With r²SCAN+rVV10, we obtain for Sc6TeO4 (space group C2/m) an electronic density of states near the Fermi level (within about 0.4 eV) of 0.381 states/eV per atom. With HSE06, we obtain for Sc2Ni2Ge3 (space group Cmcm) an electronic density of states near the Fermi level (within about 0.4 eV) of 0.333 states/eV per atom. With HSEsol+SOC, we obtain for TaMoWReSe8 (space group Pmm2) an electronic density of states near the Fermi level (within about 0.4 eV) of 0.273 states/eV per atom. With HSE06+D3(BJ), we obtain for HfNbSnS6 (space group P312) an electronic density of states near the Fermi level (within about 0.4 eV) of 0.179 states/eV per atom. With rVV10, we obtain for HfMoSe3Te (space group Pm) an electronic density of states near the Fermi level (within about 0.4 eV) of 0.614 states/eV per atom, a spin polarization near the Fermi level of 8.65 % and a largest atomic spin magnetic moment of 0.966 μB. Calculations on Mg6Co4ZnCdSi4 (space group Cm) (on the lattice of Mg6Ir4ZnCdSi4) with PBEsol yield an electronic density of states near the Fermi level (within about 0.4 eV) of 0.493 states/eV per atom. With PBEsol, we obtain for Ti2Si2O7 (space group C2/m) an electronic density of states near the Fermi level (within about 0.4 eV) of 0.474 states/eV per atom, a spin polarization near the Fermi level of 67.39 % and a largest atomic spin magnetic moment of 0.658 μB. With HISS, we obtain for Sb2CrO2S3 (space group I4/mmm) (spins ferromagnetic) an electronic density of states near the Fermi level (within about 0.4 eV) of 0.202 states/eV per atom, a spin polarization near the Fermi level of 34.41 % and a largest atomic spin magnetic moment of 2.893 μB. Calculations on IrGe4 (space group P3_121) (+2% uniaxial strain along [11-20]) with PBEsol yield an electronic density of states near the Fermi level (within about 0.4 eV) of 0.248 states/eV per atom, a strain energy of 2.811 meV atom⁻¹ and a tension-positive uniaxial stress of 2.679 GPa. With HISS, we obtain for TaCoSe5 (space group Cmcm) (+0.75% uniaxial strain along [100]) an electronic density of states near the Fermi level (within about 0.4 eV) of 0.318 states/eV per atom. Calculations on Y5HfN6 (space group C2/m) (at 5 GPa) with AM05 yield an electronic density of states near the Fermi level (within about 0.4 eV) of 0.120 states/eV per atom. Calculations on Ru5Ni2Si4 (space group P3m1) (on the lattice of Ru5Ni2Ge4) with PBEsol yield an electronic density of states near the Fermi level (within about 0.4 eV) of 0.731 states/eV per atom, a spin polarization near the Fermi level of -1.26 % and a largest atomic spin magnetic moment of 0.222 μB.